- Au5Ge5LiMg4 (space group No. 44): DFT-r2SCAN spectral width of the transparent region above the lowest plasmon frequency 0.00 eV, spectral width of the hyperbolic region 0.00 eV, C* value in CIELAB colour space 48, CIELAB lightness 81, redness (a*) 4, CIE b* 48
- NaPt2Sr2 (space group No. 71): DFT-r2SCAN enthalpy of formation -0.66 eV atom⁻¹
- F2Rb (space group No. 139): DFT-HSE06 enthalpy of formation -1.81 eV atom⁻¹
- Sr6MgCd (space group P4/mmm): DFT-r2SCAN mean atomic volume 45.5 Å³/atom
- CuPt (space group No. 194): DFT-r2SCAN mean atomic volume 13.6 Å³/atom
- MgAl2As2S4 (space group P-3m1), temperature: 300: r2SCAN+rVV10 vdW-corrected r2SCAN phonon thermal conductivity κ_ph in the direction of best heat conduction at 300 K 31.4 W/m·K, r2SCAN-BTE orientationally averaged lattice thermal conductivity at 300 K in the isotopically pure limit 21.39 W/m·K, proportion of heat-carrying phonon scattering due to four-phonon interactions in an r2SCAN BTE calculation at 300 K 9 %, mean free path above which phonons carry half of the heat at 300 K (Boltzmann transport, r²SCAN) 75.5 nm
- Au3K2Tl (space group No. 51): DFT (LDA) density ρ 9.27 g cm⁻³, DOS at E_F 0.11 per eV per atom
- Be2CuRh (space group No. 123): DFT-r2SCAN density ρ 7.61 g cm⁻³, formation energy with respect to competing phases -3 meV atom⁻¹, cohesive energy of the solid 4.69 eV atom⁻¹, DOS at E_F 0.28 per eV per atom
- Cs2GeS4Zn (space group No. 5): r2SCAN+rVV10 net magnetic moment μ 0.00 μB/atom
- La4O4PoSe (space group No. 123): DFT-r2SCAN density ρ 6.87 g cm⁻³, formation energy with respect to competing phases 9 meV atom⁻¹, cohesive energy of the solid 6.47 eV atom⁻¹
- C2CsKPd (space group No. 156): DFT-r2SCAN net magnetic moment μ 0.00 μB/atom
- NiSb2Y (space group No. 129): DFT-r2SCAN density ρ 7.22 g cm⁻³, formation energy with respect to competing phases 74 meV atom⁻¹, cohesive energy of the solid 4.21 eV atom⁻¹, DOS at E_F 0.55 per eV per atom
- Th3P2N2 (space group R-3m): DFT-HSE06 calculated minimum direct band gap 1.81 eV
- Ba2F2P2Sn (space group No. 115): BEEF-vdW mean atomic volume 24.8 Å³/atom
- AsCrS (space group No. 31): r2SCAN+rVV10 mean atomic volume 17.7 Å³/atom
- CaHgO2 (space group No. 166), temperature: 300, bands: hse06, doping: 19: Boltzmann transport with scattering in proportion to the density of states (r2SCAN's bands fitted to HSE06's, with spin-orbit coupling) thermopower at n = 10¹⁹ cm⁻³ and T = 300 K with a scattering rate proportional to the density of states -355 μV K⁻¹, p-type Seebeck coefficient S (10¹⁹ cm⁻³, 300 K, DOS-proportional scattering) 283 μV K⁻¹